DFT results

We ran r2SCAN on tetragonal MoNb4 in I4/m (+0.5% equibiaxial strain in (001)) (remark: without LO-TO splitting) and found that its highest zone-center phonon frequency is 220 cm-1.

When trigonal HfNbO6Y in P-31c is calculated with r2SCAN (remark: without LO-TO splitting), the highest zone-center phonon frequency is 726 cm-1.